DFT results

| formula | space group | system | functional | remark | result |
|---|---|---|---|---|---|
| MnTa2F12 | P-1, no. 2 | ultrathin sheet, 2 layers thick | SOGGA | - | largest spin moment on one atom 4.563 μB |
| SrLaF5 | C2/c | - | HSE06 | - | volume 15.3 Å³ per atom |
| In2Al4N3P3 | P3m1, no. 156 | neutral N vacancy (site 2 of 3), supercell of 48 atoms | PBEsol | doubtful: the moment doesn't fit the electron count, so bands are partly filled on this k-mesh | calculated gap between filled and empty levels 0.000 eV |
| TiCo | P4/mmm, no. 123 | - | PBEsol | - | density of states within about 0.4 eV of the Fermi level 1.137 states/eV per atom; spin polarisation near the Fermi level 12.22 %; largest spin moment on one atom 0.766 μB |
| LaAu2GaSi(100) slab | P4/nmm, no. 129 | 4.3 Å thick layer | BLYP | doubtful: it includes the strain energy of another functional's geometry | surface energy 0.77 J/m² |
| SrCa2Mg2Ga2(11-20) slab | R-3m, no. 166 | 4.8 Å thick layer | PBEsol | - | work function 3.02 eV |
| TiCo4Ge6(001) slab | I-42m, no. 121 | 12.7 Å thick layer | HSE06 | - | calculated band gap 0.00 eV |
| Na2WO4 | I41/amd | Nb substituting for W, 1 in 4 | LDA | - | calculated widest gap near the Fermi level 4.759 eV; calculated gap between filled and empty levels 0.000 eV |
| Ta12Cr | R-3m | (10-11) surface, 4.6 Å film | PBEsol | - | work function 4.15 eV |
| TaW2S5Se | Cm, no. 8 | - | BEEF-vdW | - | formation energy -0.86 eV per atom |
| In3Ga3P4As2 | Pmm2, no. 25 | - | r2SCAN | - | lattice constant a 4.046 Å; lattice constant b 4.056 Å; lattice constant c 17.35 Å |
| ZrFeNi4 | F-43m, no. 216 | - | r2SCAN | - | density of states within about 0.4 eV of the Fermi level 0.888 states/eV per atom; spin polarisation near the Fermi level -57.30 %; largest spin moment on one atom 3.192 μB |